First-principles data

We ran r²SCAN+rVV10//rev-vdW-DF2 on (CH3)3CN(a) → CH3C(CH2)(CH3)N(a) + H(a) on the Mo(321) facet (remark: not checked against measurements) and found that its ΔE_rxn (species adsorbed separately) is -0.79 eV.
When CFO(a) → CO(a) + F(a) on the Ru(0001) facet is calculated with rev-vdW-DF2 (remark: not checked against measurements), the ΔE_rxn (species adsorbed separately) is -1.04 eV.